Task: estimate the SCAN+rVV10 result for HfPb3O8 (space group Immm) (remark: doubtful: the cell and its end members may not have kept one structure).
Answer: ΔH_mix relative to PbO2 (P42/mnm) and HfO2 (P42/mnm) 22.03 meV atom⁻¹